Calculated properties

With DFT-HSE06, we obtain for MgV2O6 [C2/m] a calculated width of the largest electronic gap close to EF of 4.190 eV and a calculated E_LUMO − E_HOMO of 4.190 eV. With DFT-PBEsol, we obtain for Ag2 Al2 Co1 [No. 160] a speed of sound (shear waves, polycrystal) of 2.359 km/s and a Debye temperature ΘD from the average sound velocity of 322.0 K. Calculations on Cd at the Ga position in Au2 Ga1 Sr1 Zn1 [No. 119] (1 in 5) with DFT-HSE06 yield an average DOS within approximately ±0.4 eV of the Fermi level of 0.399 states/eV per atom. With PET-OMAD-S (machine-learned potential), we obtain for Al1 La3 Pd6 Zn2 [No. 164] a ΔHf of -0.68 eV/atom. With r²SCAN+rVV10, we obtain for CrGa2S4 [P-3m1] a volume of 20.2 Å³ per atom. With DFT-r2SCAN, we obtain for the (001) surface of rock-salt ScAs [Fm-3m] (8.1 Å film) a work function of 4.08 eV. With DFT-HSE06, we obtain for Al3 Ga1 In1 Sb5(010) surface [No. 44] (6.6 Å film) a calculated electronic band gap of 0.46 eV. Calculations on Ir1 Nb1 Ta1 Ti1(110) surface [No. 216] (8.9 Å film) with DFT-HSE06 yield a work function of 4.51 eV. With HSE12, we obtain for Ge1 Te2(110) surface [No. 122] (12.4 Å film) (remark: doubtful: it includes the strain energy of another functional's geometry) a specific surface energy of 0.41 J m⁻². With DFT-PBEsol, we obtain for Ni1 Pd2 Sn4(10-11) surface [No. 166] (7.2 Å film) a specific surface energy of 0.87 J m⁻². Calculations on a film with its surfaces parallel to the (001) planes of Ni1 Pt1 (about 8 Å thick, with Co for the outermost Ni) with PBEsol+DMFT yield a largest lasting magnetic moment of any d shell in the paramagnetic regime of 1.781 μ_B and a maximum equal-time d-shell moment of 1.975 μ_B. Calculations on a neutral In vacancy (site 1 of 6) in In3Se2S [P3m1] (36-atom cell, from the pure elements) with PET-OMat-S+D3(BJ) (machine-learned potential) yield an E_form of 2.72 eV. With rVV10, we obtain for ordered Hf0.75Ti0.25Bi [No. 59] a volume of 27.3 Å³ per atom. Calculations on C1 Fe2 Ge2 La1 Y1(010) surface [No. 8] (8.0 Å film) with HSEsol yield a magnetic moment per atom of 0.58 μB per atom. Calculations on Sn at the Sb position in Ba2 Ni1 O6 Sb1 [No. 225] (1 in 4) with DFT-r2SCAN yield a cell parameter a of 8.017 Å, an average bond length at the dopant site (6 nearest neighbors) of 2.075 Å and a volumetric strain based on volume per atom of -0.160 %. With DFT-r2SCAN, we obtain for Co3 Ge1 Ni1 Si1 [No. 31] (remark: doubtful) an arithmetic mean of the Voigt and Reuss shear moduli of 91.22 GPa, a VRH Young's modulus of 238.0 GPa, a Poisson's ratio (Voigt–Reuss–Hill average) of 0.304, an aggregate compressional wave velocity VP of 6.191 km/s, a speed of sound (shear waves, polycrystal) of 3.283 km/s and a Debye temperature ΘD from the average sound velocity of 491.3 K.